Cl/Si(001)-(2×1) with one subsurface C atom under the active site, reaction H2(g) + Cl* → H* + HCl(g) (exchange with a surface group; the two bonds swap partners) at a surface Si atom, lateral cell area of 2.36 nm²
functional: r2SCAN+rVV10
ZPE(TS) − ZPE(adsorbed state): 0.05 eV
ZPE correction to the apparent activation barrier, measured from the separated reactants: 0.09 eV
change in zero-point energy on adsorption, before reaction: 0.03 eV
zero-point energy correction to the reaction energy from the separated reactants to the separated products: 0.09 eV

amorphous HfO2 surface bearing 6.7 OH groups per nm², reaction Hf(NEtMe)4 → HfC12H32N4(H)* (in which the surface's O-H bond parts, with what it took from the surface in brackets; Hf(NEtMe)4 = tetrakis(ethylmethylamido)hafnium) at a full inhibitor layer of aniline (bound by aniline + OH* → C6H6N* + H2O; 4.2 per nm²), slab cell with a surface area of 1.19 nm²
functional: ωB97M-V//r2SCAN+rVV10
remark: not checked against measurements; a surface atom is drawn up, over an unknown barrier; an unconfirmed saddle; crowded by its periodic images; one patch of a glass that a learned potential made
activation barrier from the adsorbed state: 2.18 eV

bulk CdF2 crystal in Fm-3m, etch reaction CdF2(s) + Hhfac(g) → CdF(hfac)(g) + HF(g)
functional: rev-vdW-DF2//r2SCAN+rVV10
remark: only r2SCAN+rVV10 has a lab check's verdict
energy change of the overall reaction per etched atom: 2.23 eV

the gas-phase dissociative ionization e⁻ + SiI2 → SiI⁺ + I + 2 e⁻
functional: r2SCAN-D4//ωB97X-D3(BJ)
remark: not checked against measurements
thermochemical threshold at 0 K: 10.20 eV